According to LDA, a (100)-oriented surface of InGa2As2Sb in Imm2 (6.3-Å-thick slab) has a CBM depth below vacuum of 4.7 eV. At the LDA level, the (100) surface of Na5InO4 in Pmmn (11.0 Å film) shows a CBM depth below vacuum of 2.8 eV. According to LDA, a (100)-oriented surface of InGaSSe in Pmn2_1 (9.7-Å-thick slab) has a CBM depth below vacuum of 4.7 eV. According to HSE06+D3, a two-dimensional (2D) nanosheet of Bi2Se2Te in R3m (thickness 1 layer) (remark: doubtful) has a CBM depth below vacuum of 4.4 eV. According to HSE12s, the (100) surface of RbLiCl2 in P4/nmm (9.4 Å film) has a CBM depth below vacuum of 1.3 eV. According to LDA, a (110)-oriented surface of Cs2KRhCl6 in Fm-3m (11.2-Å-thick slab) has a CBM depth below vacuum of 4.4 eV. At the GGA-PBEsol level, a (11-20)-oriented surface of MgLa2SnO6 in R-3 (5.7-Å-thick slab) shows a CBM depth below vacuum of 3.1 eV. At the HSE06@PBE level, the (001) surface of monoclinic ZrO2 in P21/c (7.8 Å film) shows a CBM depth below vacuum of 2.6 eV. When ZrO2 (phase not stated) is measured, the electron affinity is 2.5 eV. According to HSE06@PBE, a two-dimensional (2D) nanosheet of AlSe in P6_3mc (4L) has a CBM depth below vacuum of 3.8 eV. According to HSE06, a (110)-oriented surface of Ag2CdSiS2Se2 in Fmm2 (14.1-Å-thick slab) has a CBM depth below vacuum of 4.9 eV. According to GGA-PBEsol, a (100)-oriented surface of SrO2 in Cmcm (10.3-Å-thick slab) has a CBM depth below vacuum of 1.5 eV. According to r2SCAN+rVV10, the (010) surface of La2NiRuO6 in P21/c (11.3 Å film) has a CBM depth below vacuum of 4.1 eV. At the HSE06 level, Cd substituting for Cu in a sheet of CuC4N2H4Cl2 (1 in 4) shows a CBM depth below vacuum of 3.9 eV. According to HISS+SOC, a (100)-oriented surface of In2AlAs2Sb in I-4m2 (6.5-Å-thick slab) has a CBM depth below vacuum of 4.5 eV. According to HSEsol, a (010)-oriented surface of BaCu2Te2 in Pnma (8.8-Å-thick slab) has a CBM depth below vacuum of 2.4 eV. According to r²SCAN, a (11-20)-oriented surface of MgCdSTe in R3m (10.8-Å-thick slab) has a CBM depth below vacuum of 3.7 eV. According to vdW-DF2, a (100)-oriented surface of ordered Mg0.5Zn0.5O in Pmma (19.1-Å-thick slab) has a CBM depth below vacuum of 3.2 eV. According to SOGGA, the (100) surface of Cu2HfS3 in P21/m (6.0 Å film) has a CBM depth below vacuum of 4.1 eV. At the GGA-PBEsol level, a (11-20)-oriented surface of Ca2AuO2Br in R-3m (3.8-Å-thick slab) shows a CBM depth below vacuum of 1.8 eV. According to WC, the (0001) surface of Sr3As2 in P-3m1 (6.7 Å film) has a CBM depth below vacuum of 1.0 eV. At the HSE12s level, the (11-20) surface of SrAuAs in P-6m2 (8.8 Å film) (remark: doubtful: this k-mesh is coarse for a metal) shows a CBM depth below vacuum of 3.2 eV. According to GGA-PBEsol, a (11-20)-oriented surface of SrCaCu2As2 in P-3m1 (8.3-Å-thick slab) has a CBM depth below vacuum of 3.1 eV. According to r²SCAN, a neutral vacant Se site (Va_Se) (site 2 of 3) in a sheet of In4S2Se3Te (supercell size: 20 atoms) (remark: doubtful) has a CBM depth below vacuum of 5.4 eV. According to mTASK, a two-dimensional (2D) nanosheet of SiBiTe3 has a CBM depth below vacuum of 3.2 eV.